| Formula | System | Functional | Ni-Cl separation at the saddle point (bond formed in the reaction) [Å] | Ni-Cl distance at the transition state, a bond that the reaction breaks, shorter of two [Å] | Ni-Cl distance at the transition state, a bond that the reaction breaks, longer of two [Å] | Lower-bound estimate of the imaginary harmonic frequency at the transition state [cm^-1] |
|---|---|---|---|---|---|---|
| Ni(111) whose terrace holds 1.2 Cl atoms per nm² | etch step *Ni + *Cl → NiCl(g) (the Ni is an adatom, and takes Cl from the terrace), surface area of 0.83 nm² per cell | r²SCAN+rVV10 | 2.91 | 2.33 | 2.37 | 54 |